First-principles data

| Crystal | Space group | System | Theory | Remark | Result |
|---|---|---|---|---|---|
| Al(C2H5)3 adsorbed on Al-terminated θ-CuAl2(001) precovered with 8.2 Cl per nm² | - | 1.46 nm² cell | rev-vdW-DF2 | the surface itself rearranges | net atoms-in-molecules (AIM) charge of the adsorbate 0.07 e; adsorbate-induced work function change 0.04 eV; highest adsorbate normal-mode frequency (harmonic approximation) 2998 cm⁻¹ |
| reaction of adsorbed Ti(NH)Cl3 to give adsorbed Ti(HCl)NCl2 on a slab of TiN(100) terminated by N/Ti | - | - | RPBE//rev-vdW-DF2 | this method puts whole depositions too far uphill; a bond is so stretched that an adsorbate may be little more than its pieces | ΔE of reaction with adsorbates at infinite separation 2.17 eV |
| the reaction CH3CNCH3* → CH3NCCH2* + H* on Ru(10-11) | - | - | harmonic transition-state theory on RPBE//rev-vdW-DF2 | - | 200 °C forward rate constant, log10(k/s⁻¹) 8.4; 300 °C forward rate constant, log10(k/s⁻¹) 9.2; 400 °C forward rate constant, log10(k/s⁻¹) 9.7; log10(k_rev/s⁻¹) at 300 °C, per site at unit coverages 7.3 |
| gas-phase ion-pair formation e⁻ + Co(NMe2)2 → Co(NMe2)⁺ + NMe2⁻ + e⁻ | - | - | ωB97M-V//ωB97X-D3(BJ) | not checked against measurements | thermodynamic threshold energy at 0 K 9.13 eV |
| RP Ca2ZrO4 | - | (001) film, in-plane strain ε_xx = ε_yy = 0%, space group Pbca, ideal RP cell frame with a ≤ b | r2SCAN+rVV10 | this method missed its lab check; r2SCAN+rVV10 missed a lab check of how strain shifts anatase's soft mode | soft-mode wavenumber along a 96 cm⁻¹; soft phonon frequency for polarization along b 96 cm⁻¹; ω_soft (E ∥ c) 204 cm⁻¹; relative contribution of the soft mode to the lattice dielectric constant along a 0.14; proportion of the ionic dielectric response along b arising from the soft phonon 0.14; soft-mode dielectric strength normalised to the sum over all polar phonons (E ∥ c) 0.31 |
| reaction MoH2Cp2* → MoH2(cyclo[CCHCHCHCH])(Cp)* + H* on Mo(110) precovered with 1.7 (Cp) per nm² | - | A = 1.75 nm² | r2SCAN+rVV10//rev-vdW-DF2 | the same calculation in rev-vdW-DF2 missed its lab check on clean surfaces' barriers | reaction barrier measured from the adsorbed reactant 1.00 eV; saddle-point energy with respect to the gaseous reactant -3.61 eV |
| single Na atom on defective monolayer h-BN (free-standing, 4-atom vacancy: one B and its three first neighbours) | - | at the site where it adsorbs | r2SCAN+rVV10 | this method missed its lab check | absolute out-of-plane displacement from the sheet mid-plane 1.33 Å |
| AlH(CH3)2Br adspecies on the Al termination of Al3Ta(110) | - | - | rev-vdW-DF2 | - | net atoms-in-molecules (AIM) charge of the adsorbate -0.87 e; work function shift on adsorption at 1 adsorbate per 1.4 nm² 0.28 eV; highest adsorbate normal-mode frequency (harmonic approximation) 3011 cm⁻¹ |
| GaAl7N8 | Cm | aluminum-site ruthenium, ordered compound, not a random alloy, Wyckoff site 4b, 4 × N at d_avg = 1.89 Å | HSE06 | - | 0–0 transition energy for hole capture starting from charge state 0 2.72 eV; E_rel (h⁺ capture at q = 0) 0.73 eV; average phonon energy for hole capture in charge state 0 81 meV; lower bound on the Huang–Rhys factor S for hole capture in charge state 0 9.0; classical activation energy for non-radiative capture of a hole by the defect with charge 0 1.36 eV; photoluminescence peak energy for radiative recombination of a valence-band hole with the defect in charge state 0 1.99 eV |
| perovskite-type SrTiO3 in which lanthanum replaces 1 of the strontium atoms and aluminum replaces 1 of the titanium atoms in 4 formula units | - | film orientation: (001), biaxial strain: +3%, space group: P1, configuration: lowest in energy found | r2SCAN+rVV10 | not checked against measurements; for one orientation of the dopants | mean bond distance around Sr 2.748 Å; shortest nearest-neighbour bond length at Sr sites 2.595 Å; effective coordination number of Sr 11.2; largest deviation of Sr from its ideal lattice site 0.10 Å; mean bond distance around La 2.674 Å; shortest nearest-neighbour bond length at La sites 2.518 Å |
| 4L WSe2 (AbA/BcB/CbC/AcA) | - | stacking order: bottom → top, anions: uppercase | LDA | not checked against measurements; the LDA lacks long-range dispersion | layer-layer binding energy per vdW interface 12.79 meV/Å^2 |
| TaCl4(AsH3)⁺ + Cl + 2e⁻ channel in electron ionization of gaseous TaCl5(AsH3) | - | - | B2GP-PLYP-D3(BJ)//ωB97X-D3(BJ) | not checked against measurements | thermodynamic threshold energy at 0 K 10.48 eV |